Task: estimate the DD-PBE0 on HSE06 geometries result for a vacancy of Al next to a vacancy of N in wurtzite AlN (P63mc) (charge -1, spin 1/2, about Cs symmetry, nucleus: Al with 4 N at 1.87 to 1.93 Å, 5.05 Å from the atom with the most spin, mean of 2 alike).
Answer: ²⁷Al quadrupolar coupling constant 5.24 MHz and Voronoi spin population of the atom 0.004 electrons

Q: What does DD-PBE0 on HSE06 geometries give for the point defect C_{i} in α-Al2O3 (No. 167) (charge +1, spin 1/2, about C1 symmetry, nucleus: Al with 6 O at 1.84 to 2.03 Å, 2.5 Å from the atom with the most spin) (remark: this charge is never the stable one)?
A: The ²⁷Al quadrupolar coupling constant is 3.39 MHz and the Voronoi spin population of the atom is 0.005 electrons.